Simulation summary

1. 3C-SiC in F-43m, O on C's site, in its lowest form at each charge: DD-r²SCAN (remark: not checked against measurements) relaxation volume (charge +1, Fermi level at the valence band top) -1.1 Å³, relaxation volume (charge +1, Fermi level at the conduction band bottom) -1.4 Å³, slope of the formation energy with tensile biaxial strain in the (001) plane (charge +1, Fermi level at the valence band top) 22 meV/%, slope of the formation energy with tensile strain under uniaxial stress along [110] (charge +1, Fermi level at the valence band top) 11 meV/%
2. monoclinic hafnium dioxide in P21/c, no. 14, pair made of tin replacing hafnium and an oxygen-site vacancy, in its lowest form at each charge: r2SCAN (remark: not checked against measurements) relaxation volume (charge +2, Fermi level at the valence band top) -0.3 Å³, relaxation volume (charge +2, Fermi level at the conduction band bottom) 1.5 Å³, slope of the formation energy with tensile biaxial strain in the (001) plane (charge +2, Fermi level at the valence band top) 31 meV/%, slope of the formation energy with tensile strain under uniaxial stress along [100] (charge +2, Fermi level at the valence band top) 42 meV/%
3. IGZO (InGaZnO4) in P2/m, no. 10, pair made of tin replacing gallium and antisite zinc on the gallium sublattice, with its cations ordered, in its lowest form at each charge: HSEsol (remark: not checked against measurements) relaxation volume (charge 0) 9.6 Å³, slope of the formation energy with tensile biaxial strain in the (001) plane (charge 0) -78 meV/%, slope of the formation energy with tensile strain under uniaxial stress along [100] (charge 0) -14 meV/%